Calculated properties

Task: estimate the SCAN result for Ti3NbSi2Ge2 in Pmmm (at 16 GPa).
Answer: theoretical Eg 0.0 eV